First-principles data

[r²SCAN-L] VIr3 [Pm-3m, no. 221], Mg atom occupying a vanadium lattice site (Mg(V)), 12.5% Mg: N(E) within ~0.4 eV of EF = 0.651 states/eV per atom